Computed values

## Cu2Co (#225)
optB86b-vdW results
net moment: 0.51 μB/atom

## SnFe2Sc2 (#127)
DFT-PBE results
net moment: 0.72 μB/atom

## CrTi2N3 (#71), +1.6% biaxial strain in the (001) plane
DFT-PBEsol results
net moment: 0.31 μB/atom

## CrTiCa2O6 (#123)
DFT-PBEsol results
net moment: 0.20 μB/atom

## Sn2VS2Se4 (#12)
DFT-r2SCAN results
net moment: 0.14 μB/atom

## CrAuSr2O4 (#123)
DFT-PBEsol results
remark: not the ground state
net moment: 0.49 μB/atom

## NiKBO3 (#19)
DFT-r2SCAN results
net moment: 0.00 μB/atom

## Co4GdMg (#216)
WC results
remark: not the ground state
net moment: 1.87 μB/atom

## ReFe3N (Pm-3m)
optB88-vdW results
net moment: 0.94 μB/atom

## ferrite (Fe)
DFT-r2SCAN results
net moment: 2.68 μB/atom
measured: saturation moment per atom 2.219 μB (bcc)

## VPtHfTe6 (#156)
DFT (LDA) results
net moment: 0.16 μB/atom

## Co2Ta (#227), -1% biaxial strain in the (111) plane
DFT-r2SCAN results
net moment: 0.98 μB/atom